Calculated properties

r²SCAN predicts that a defect of charge +2 consisting of holes self-trapped as a peroxide in non-crystalline InGaZnO4 (charge +2, as a peroxide ion, with O bonded to Zn at 2.03 Å, Zn at 2.28 Å, In at 2.65 Å, and O bonded to Ga at 2.08 Å, Zn at 2.10 Å, In at 2.21 Å) (remark: a learned potential made the glass; the holes would rather be in the valence band) has an oxygen–oxygen bond length of 1.491 Å, a harmonic frequency of the defect's highest localized mode with the host clamped of 849 1/cm and an average Bader effective charge of the O in question of -0.71 e.